Within r2SCAN+U, Na3Ce5Cl18 (space group P-6) is found to have a ΔE_f of -2.57 eV per atom.